Computed values

| crystal | symmetry | method | result |
|---|---|---|---|
| trigonal CsLiTeSe | P3m1, trigonal | rSCAN | conduction-band effective mass 0.39 m_e |
| trigonal TiNb3S4Se4 | P3m1, trigonal | LDA | density of states within about 0.4 eV of the Fermi energy 0.649 states/eV per atom; maximum local spin moment 0.000 μ_B |